tetragonal WZnAl2 (No. 119), +2% biaxial strain in the (001) plane | SOGGA | lowest optical phonon at the zone centre (negative if imaginary) 141.7 cm⁻¹